Computed values

At the MACE-MPA-0 (machine-learned potential) level, InGaAl2P3N (Pm) shows a ΔE_mix vs. Pm InGaAl2N4 and Pm InGaAl2P4 of 104.9 meV per atom.